Calculated properties

[DFT-r2SCAN] ilmenite-type ZnGeO3 [R-3]: depth of the hole polaron level = 1.21 eV, hole self-trapping energy = 0.40 eV
[r2SCAN+rVV10] sanmartinite (ZnWO4): depth of the hole polaron level = 1.41 eV, hole self-trapping energy = 0.345 eV
[r2SCAN+rVV10] Rb2C2O4 [Pbam]: depth of the hole polaron level = 3.16 eV, hole self-trapping energy = 1.24 eV
[DFT-r2SCAN] zircon-type YVO4: depth of the hole polaron level = 0.81 eV, hole self-trapping energy = 0.335 eV
[DFT-r2SCAN] Sn6SiO8 [P21]: depth of the hole polaron level = 0.86 eV, hole self-trapping energy = 0.25 eV
[DFT-r2SCAN] Sr3B6O11F2 [P21]: depth of the hole polaron level = 2.71 eV, hole self-trapping energy = 1.102 eV
[DFT-r2SCAN] SrTiSi2O7 [Cmcm]: depth of the hole polaron level = 2.10 eV, hole self-trapping energy = 0.815 eV
[DFT-r2SCAN] Ga10Ge2O19 [Pm]: depth of the hole polaron level = 2.50 eV, hole self-trapping energy = 1.068 eV
[DFT-r2SCAN] LaHf2F11 [Ibam]: depth of the hole polaron level = 4.82 eV, hole self-trapping energy = 2.005 eV
[DFT-r2SCAN] Tl2Te3O7 [P-1]: depth of the hole polaron level = 1.59 eV, hole self-trapping energy = 0.59 eV, depth of the self-trapped hole level on O = 0.00 eV
[r2SCAN+rVV10] Mg4ZnO5 [C2/m]: depth of the hole polaron level = 1.61 eV, hole self-trapping energy = 0.56 eV
[DFT-r2SCAN] MgO2 [Pa-3]: depth of the hole polaron level = 2.62 eV, hole self-trapping energy = 1.033 eV